Within r²SCAN, the MgCdZn3Te5 (100) surface [Imm2] (4.4 Å thick film) is found to have an electron affinity of 3.09 eV.

A neutral molybdenum vacancy defect (site 2 of 2) in TaNbMo2C2 [P3m1] (24-atom supercell) was studied in rev-vdW-DF2, where its electronic density of states near the Fermi level (within about 0.4 eV) equals 0.441 states/eV per atom.

Scandium on the yttrium site in YIrBi [P31m] (substituted fraction x = 1/9) was studied in vdW-DF3-opt1, where its electronic density of states near the Fermi level (within about 0.4 eV) equals 0.490 states/eV per atom.

Sulfur on the oxygen site in double perovskite Ba2MgMoO6 (substituted fraction x = 1/24) was studied in HSE06 (remark: doubtful: it includes the strain energy of another functional's geometry), where its energy of substitution equals 4.02 eV.

An ultrathin sheet of Pt3PdSe8 was studied in HSE06, where its E_vac − E_VBM equals 6.06 eV.

Within HSE06, antimony on the germanium site in Ba2GeP2 [P2_1/c] (substituted fraction x = 1/8) is found to have a computed largest energy gap near the Fermi level of 0.572 eV and a computed E_LUMO − E_HOMO of 0.000 eV.

Nickel on the copper site in Pt2CuAl [P4/mmm] (substituted fraction x = 1/8) was studied in r²SCAN, where its electronic density of states near the Fermi level (within about 0.4 eV) equals 0.291 states/eV per atom.

Within HSE06, the (001) surface of TiV3 [Cmcm] (6.3 Å film) (remark: doubtful: it includes the strain energy of another functional's geometry) is found to have a surface energy γ of 2.38 J/m^2.

Within PET-MAD-S 1.6 (machine-learned potential), Hf2Si [P-62m] is found to have an enthalpy of formation of -0.69 eV/atom. Experimentally, Hf2Si (I4/mcm) has a formation enthalpy of -190 kJ/mol (298 K).

Within optB88-vdW, CsRbK2Na4Se4 [I4mm] is found to have a conduction-band effective mass of 0.24 m_0.

Within PBEsol, TaRh [P4/nmm] (remark: without LO-TO splitting) is found to have a highest-frequency Γ mode without LO–TO splitting of 200 cm-1.

Within PBEsol, zirconium on the aluminum site in WAlO4 [C2/m] (substituted fraction x = 1/6) (remark: doubtful: the cell's symmetry or starting geometry may have kept it from a lower structure) is found to have an energy of substitution of 1.04 eV.

The (100) surface of Sc2MnGe2 [P4/mbm] (13.0 Å film) was studied in r²SCAN (remark: not the ground state), where its surface energy γ equals 1.63 J/m^2.

Na3Ag3Mn3Te5S [P31m] (middle pair) was studied in PBEsol+DMFT (remark: not the ground state), where its max. long-lived d moment (PM state) equals 4.829 μ_B and its max. d-shell μ_inst equals 4.847 μ_B.

Gallium on the cobalt site in V2Mn3CoSi2 [R3m] (substituted fraction x = 1/4) was studied in PBEsol, where its electronic density of states near the Fermi level (within about 0.4 eV) equals 0.558 states/eV per atom.

MnB2GeO6 [R-3] was studied in r²SCAN, where its computed largest energy gap near the Fermi level equals 3.159 eV and its computed E_LUMO − E_HOMO equals 3.159 eV.

A neutral F interstitial in InGaAlSb3 [P3m1] (36-atom cell, from the pure elements) was studied in PBEsol, where its ΔEf equals -3.21 eV.

Cl substituting for Se in wurtzite MgSe [P63mc] (1 in 18) was studied in r²SCAN, where its computed largest energy gap near the Fermi level equals 3.177 eV and its computed E_LUMO − E_HOMO equals 0.000 eV. When undoped MgSe (zincblende, F-43m) is measured, the band gap is 4.0 eV.

Sc2Fe4SiGeC2 [Amm2] was studied in rSCAN (remark: doubtful: it includes the strain energy of another functional's geometry), where its enthalpy of formation equals -0.32 eV/atom.

Na3LiH12Si8O24 [P1] was studied in PBEsol (remark: doubtful: the cell isn't fully relaxed), where its conduction-band effective mass equals 0.50 m_0.

Within r²SCAN, the (10-10) surface of ScRhAs [P-62m] (5.7 Å film) is found to have an average distance from each atom to its closest neighbor of 2.593 Å, a slab thickness between the outermost nuclei of 4.425 Å and a closest atom–atom distance of 2.485 Å.

YCoSb2 [P4/nmm] was studied in HSE06, where its net magnetic moment μ equals 0.46 μB per atom.

CdSnTe2 [P4/mmm] was studied in MACE-MPA-0 (machine-learned potential), where its V/N equals 30.7 A^3/atom.

An ultrathin sheet of Hf2PtSe4Te2 [Cm] (1L nanosheet) was studied in optB88-vdW (remark: doubtful), where its electron affinity equals 4.71 eV.